1. alpha-germanium telluride, La at the Ge position, Δμi = 0 for all elements, relative to the elemental phases: HSE06 (remark: a hybrid suits this metal reservoir poorly; not checked against measurements) formation energy with the Fermi level at midgap -3.04 eV, lowest-formation-energy charge state at midgap 1 e, defect formation energy ΔHD,q (q = +1, EF = EV) -3.41 eV
2. non-crystalline In-Zn oxide of metal composition In:Zn = 5:1, 12 Zn atoms, defect-free, melt-quenched sample 2: r²SCAN (remark: such values missed their lab check; a learned potential made the glass) overall mean magnitude of the ⁶⁷Zn NMR quadrupolar coupling C_Q 19.1 MHz, magnitude of the ⁶⁷Zn quadrupole coupling constant C_Q averaged over the 8 atoms with 4 O nearest neighbors 19.6 MHz, magnitude of the ⁶⁷Zn quadrupole coupling constant C_Q averaged over the 4 atoms with 5 O nearest neighbors 18.2 MHz
3. hexagonal lanthanum oxide (P3̄m1), pair made of Ge at the La position and N at the O position, charge +2, at a 4-fold site of O, C1 symmetry, local vibrational mode: the 2nd highest of 3 found about its light atoms: r²SCAN (remark: its lab check passed, but had no case like this; further local modes may be missing) ω_harm 674 cm^-1, harmonic LVM frequency (defect nitrogen as ¹⁵N instead of ¹⁴N) 671 cm^-1
4. amorphous In-Ga-Zn-O (In:Ga:Zn = 2:1:2), O atom (bonded to 1 In, 1 Ga and 1 Zn; 3.85 Å from the defect) at interstitial H (charge -1; as a hydroxyl; nearest metals Ga at 2.3 Å, In at 2.4 Å, Zn at 2.7 Å, In at 2.7 Å and Zn at 2.8 Å): HSE06 on r2SCAN geometries (remark: such values missed their lab check; a learned potential made the glass; it may ionize in a larger cell; metals trap two of the electrons, and in HSE06 such forms are almost never as stable as charge +1) ¹⁷O quadrupolar coupling constant C_Q 4.84 MHz